DFT results

Q: What does HSE06 give for an O vacancy in amorphous In-Y oxide (In:Y = 5:1) (mean over 5 sites with 3 In around the O site) (remark: a learned potential made the glass; not checked against measurements)?
A: The lowest single-hop vacancy migration barrier, charge +2 is 0.70 eV.

Q: What does HSE06 (relaxed in HSE06) give for a single H trapped at an O vacancy in amorphous In–W–O with an In:W cation ratio of 5:1 (site-averaged value) (remark: a learned potential made the glass; not checked against measurements; in r2SCAN it would probably ionise first at some sites)?
A: The smallest single-jump barrier for metal-bonded H to form a hydroxyl group, charge state +1 is 1.15 eV and the lowest elementary-step migration energy of metal-bound H to another metal, charge +1 is 1.25 eV.

Task: estimate the HSE06 (relaxed in HSE06) result for a molecule of O2 occupying an interstice in an amorphous oxide of In and Ga in the atomic ratio 1:1 (mean across sites adjacent to voids) (remark: a learned potential made the glass; not checked against measurements; only 4 of 8 sites gave a value; it may sooner change its charge at most sites; a lower hop is often missed; one hop doesn't show how mobile it is; the sites that gave a value needn't be typical).
Answer: lowest single-hop diffusion barrier for O2 (q = 0) 2.55 eV

Q: What does HISS give for a-In-Ga-Mg-O (In:Ga:Mg = 1:1:1) containing an H_i defect (site-averaged value) (remark: a learned potential made the glass; not checked against measurements; only 9 of 18 sites gave a value; a larger cell would probably lower r2SCAN's barrier at some sites)?
A: The smallest single-jump barrier for metal-bonded H to form a hydroxyl group, charge state -1 is 1.34 eV.

Q: What does r2SCAN give for interstitial hydrogen in amorphous indium titanium oxide (In:Ti = 5:1) (site-averaged value) (remark: a learned potential made the glass; not checked against measurements; in r2SCAN it would probably ionise first at some sites)?
A: The lowest elementary-step migration energy of metal-bound H to another metal, charge -1 is 0.65 eV.

Task: estimate the HSE06 result for interstitial hydrogen in amorphous indium hafnium oxide (In:Hf = 5:1) (site-averaged value) (remark: a learned potential made the glass; not checked against measurements; only 7 of 18 sites gave a value; in r2SCAN it would probably ionise first at some sites; a larger cell would probably lower r2SCAN's barrier at some sites).
Answer: smallest single-jump barrier for metal-bonded H to form a hydroxyl group, charge state -1 0.86 eV

Task: estimate the r2SCAN result for interstitial O in amorphous InGaZnO4 of low density (5.53 g/cm³) (mean over sites) (remark: a learned potential made the glass; not checked against measurements; it may sooner change its charge at most sites; a lower hop is often missed).
Answer: lowest single-hop barrier (charge 0, the O-O bond passes to another pair of O) 1.15 eV

Task: estimate the HSE06 result for oxygen vacancy in 10:1:1 amorphous In-Ga-Zn oxide (In:Ga:Zn cation ratio) (averaged over 10 O sites, each coordinated by 4 In) (remark: a learned potential made the glass; not checked against measurements).
Answer: lowest single-hop vacancy migration barrier, charge +2 0.30 eV

Q: What does HSE06 give for interstitial hydrogen in amorphous indium antimony oxide (In:Sb = 5:1) (mean over 4 sites with 3 In around the hydroxyl's O) (remark: a learned potential made the glass; not checked against measurements)?
A: The smallest single-jump barrier for the proton to move to another O, charge +1 is 0.66 eV.

Q: What does DD-PBE0 give for interstitial hydrogen in amorphous indium silicon oxide (In:Si = 14:1) (site-averaged value) (remark: a learned potential made the glass; not checked against measurements)?
A: The smallest single-jump barrier for the proton to move to another O, charge +1 is 0.63 eV.

Task: estimate the HSE06 result for interstitial H in amorphous SnO2 (mean over 14 sites with 2 Sn around the hydroxyl's O) (remark: a learned potential made the glass; not checked against measurements).
Answer: smallest single-jump barrier for the proton to move to another O, charge +1 0.59 eV

Task: estimate the r2SCAN result for interstitial molecular N2 in amorphous In-Ga-Zn-O with In:Ga:Zn of 3:1:2 (mean across sites adjacent to voids) (remark: a learned potential made the glass; not checked against measurements; a lower hop is often missed; one hop doesn't show how mobile it is).
Answer: lowest single-hop diffusion barrier for N2 (q = 0) 1.68 eV

Task: estimate the HISS result for a-In-Ga-Zn-O (In:Ga:Zn = 3:2:1) containing an Cl_i defect (site-averaged value) (remark: a learned potential made the glass; not checked against measurements; a lower hop is often missed; one hop doesn't show how mobile it is).
Answer: minimum E_a for a single Cl hop (q = -1) 1.41 eV

Q: What does HSE06 give for interstitial fluorine in amorphous gallium zinc oxide (Ga:Zn = 2:1) (site-averaged value) (remark: a learned potential made the glass; not checked against measurements; a lower hop is often missed; one hop doesn't show how mobile it is)?
A: The minimum E_a for a single F hop (q = -1) is 0.72 eV.

Q: What does HSE06 (relaxed in HSE06) give for substitutional Cl at the O site in a-InGaZnO with In:Ga:Zn = 1:2:1 (site-averaged value) (remark: a learned potential made the glass; not checked against measurements; a lower hop is often missed; one hop doesn't show how mobile it is)?
A: The minimum E_a for a single Cl hop (q = +1) is 2.15 eV.